First-principles data

## Sb at the fcc Cu Σ5 (310)[001] symmetric tilt GB, energetically preferred site, 0.81 nm² of boundary area per solute atom
DFT-r2SCAN results
smallest Sb-Cu spacing around the Sb solute: 2.67 Å
net Bader charge of the Sb solute: 0.13 e
antimony solute atomic volume from Voronoi analysis: 15.3 Å^3